Calculated properties

Task: estimate the DFT (r2SCAN) result for Ti located at the Σ7 (321)[-111] symmetrical tilt grain boundary in body-centred cubic Mo (one solute atom per 0.93 nm²) (remark: not checked against measurements).
Answer: FS segregation energy with the solute in its most stable site on either fracture surface, substitutional site in bulk Mo as zero (negative = bound) -0.05 eV